When Ta diffusion via vacancies in tetragonal Nb4N3 [I4/mmm, tetragonal] (substitutional on the Nb site, paired with a Nb vacancy, chemical potentials limited by the elemental phases or spontaneous vacancy formation, competing compounds neglected) is calculated with r2SCAN (remark: this method missed its lab check; diffusion in real samples may be far faster), the activation energy of diffusion with equilibrium vacancies (Nb-rich) is 5.15 eV and the activation energy of diffusion with equilibrium vacancies (N-rich) is 3.52 eV.
We ran CCSD(T)//ωB97X-D3(BJ) on the gas-phase reaction MoCl3I + HI → MoCl2I2 + HCl (remark: the same calculation in ωB97M-V missed its lab check on activation energies; part of the path wasn't followed, so the barrier may be higher; its basis overbinds saddles with such heavy atoms, so the barrier is probably too low) and found that its activation enthalpy at 298 K (from separated reactants, triplet path) is 37.1 kJ/mol.
When interstitial Cr (Cr_i) in 3C-SiC [F-43m, cubic] (defect charge +1, spin moment 5 μB, concentration 1·10²⁰ cm⁻³, neglecting scattering by free electrons and holes) is calculated with HSE06 (partly with r²SCAN force constants) + T-matrix and Boltzmann transport (remark: the same calculation in r2SCAN missed its lab check on dopants that give free carriers; the defect's scattering is probably a little low; leaves out scattering by the defect's spin or reorientation), the mean phonon-defect scattering rate (2 THz) is 0.37 ns⁻¹, the mean phonon-defect scattering rate (3 THz) is 2.5 ns⁻¹, the mean phonon-defect scattering rate (4 THz) is 12 ns⁻¹, the mean phonon-defect scattering rate (6 THz) is 190 ns⁻¹, the mean phonon-defect scattering rate (8 THz) is 160 ns⁻¹ and the mean phonon-defect scattering rate (12 THz) is 140 ns⁻¹.
We ran r2SCAN on a N monovacancy next to Hf incorporated on the Si sublattice (V_N–Hf_Si) in β-Si3N4 (N site surrounded by 3 Si atoms averaging 1.73 Å away, m_tot(q = 0) = 1 μB, m_tot(q = -1) = 0 μB) and found that its mass-weighted displacement ΔQ between the charge states (0/-1) is 1.59 amu^½ Å and its largest displacement of an atom between the charge states (0/-1) is 0.11 Å.
When antipolar orthorhombic Pbca Hf0.5Zr0.5O2 with a titanium cation fraction of 12.5% (on a (001) polar-phase template at -2% epitaxial strain, in its own energetically favored orientation, one Hf14Zr14Ti4O64 quasirandom configuration) is calculated with r²SCAN+rVV10 (remark: not checked against measurements), the calculated band gap (counting any defect levels) is 3.32 eV.
We ran HSE06 on r²SCAN geometries on a Ga atom (bonded to 4 O; 2.34 Å from the defect) at interstitial H (charge -1; as a hydroxyl; nearest metals Ga at 2.3 Å, In at 2.6 Å, In at 2.8 Å, Ga at 3.0 Å and In at 3.3 Å) in non-crystalline In-Ga oxide of metal composition In:Ga = 3:1 (remark: such values missed their lab check; a learned potential made the glass; the structure isn't a minimum in HSE06; it may ionize in a larger cell; metals trap two of the electrons, and in HSE06 such forms are almost never as stable as charge +1; includes a lasting rearrangement of the glass) and found that its quadrupole coupling C_Q of ⁷¹Ga is -13.7 MHz.
We ran harmonic transition-state theory on optB88-vdW//rev-vdW-DF2 on the reaction Hf(NH2)CpCl3* + H* → Hf(NH2)CpCl2* + HCl* on Hf/N-terminated HfN(100) (remark: the same calculation in rev-vdW-DF2 missed its lab check on barriers; a reactant or product has no intact minimum) and found that its log10 of the forward rate constant in s⁻¹ (200 °C, per site at unit coverages) is -24.4, its log10 of the forward rate constant in s⁻¹ (300 °C, per site at unit coverages) is -17.9 and its log10 of the forward rate constant in s⁻¹ (400 °C, per site at unit coverages) is -13.2.
When a surface W atom (bonded to 10 W, and to 2 C and Ru of the adsorbate; level with the adsorbate-free surface's top heavy atom) beside the adsorbed product of the step Ru(dmbd)(CO)3 → Ru(dmbd)(CO)2* + CO* (dmbd = 2,3-dimethylbutadiene) on adsorbate-free W(110) (coverage 0.88 × 10¹⁴ cm⁻²) is calculated with r²SCAN+rVV10 (remark: the product may have lower forms), the shortest bond length W-W is 2.64 Å, the longest bond length W-W is 3.29 Å, the shortest bond length W-C (to the adsorbate) is 2.25 Å, the longest bond length W-C (to the adsorbate) is 2.26 Å and the bond length W-Ru (to the adsorbate) is 2.51 Å.
When a surface Pt atom (bonded to 9 Pt, and to Cl of the adsorbate; level with the adsorbate-free surface's top heavy atom; one of 6 alike) beside the adsorbed product of the step TiCl3* → TiCl2* + Cl* (earlier: TiCl4 dissociates at its bond to Cl) on bare Pt(111) (coverage 0.94 per nm²) is calculated with PBEsol ΔSCF on r²SCAN+rVV10 geometries (remark: its lab check passed, but had no case like this; the program warned about the relaxation's electronic state; the product may have lower forms), the core-level Pt 4f7/2 binding energy (from the Fermi level, calibrated to one measured line) is 70.94 eV and the core-level Pt 4f7/2 binding-energy shift (relative to the substrate's own line) is -0.12 eV.
When an O monovacancy next to Li incorporated on the Ga sublattice (V_O–Li_Ga) in monoclinic Ga2O3 (charge +2, spin 1, on the Ga site with 4 O at a mean 1.84 Å and the O site with 3 Ga at a mean 1.91 Å, about Cs symmetry, nucleus: Ga with 4 O at 1.83 to 1.89 Å, 1.89 Å from the atom with the most spin, mean of 2 alike) is calculated with HSE06 (remark: the isotropic part lacks core polarization), the isotropic ⁶⁹Ga hyperfine coupling a is -36.4 MHz and the axial ⁶⁹Ga hyperfine coupling b (A∥ = a + 2b) is 0.60 MHz.
When the fourth transition structure for aqueous hydrolysis of Si-O in Si(OH)F2-OSiH3, as a cluster model of SiO2 (4 further explicit waters, in pure water, associative path; at this point: Si-O breaks) is calculated with B3LYP-D4/C-PCM, the Si-O distance (bond to the leaving group) is 2.174 Å and the magnitude of the imaginary frequency is 128 cm-1.
We ran HISS on a missing O atom with added H near the Al2O3-on-As-terminated-In0.5Ga0.5As(001) interface (1.0 Å into amorphous Al2O3 from interface 1, the upper As-terminated In0.5Ga0.5As(001) face against Al2O3) (remark: one site in one model; shallow levels aren't counted) and found that its stable charge with the Fermi level at the VBM of In0.5Ga0.5As is 1 e and its stable charge with the Fermi level at the CBM of In0.5Ga0.5As is -1 e.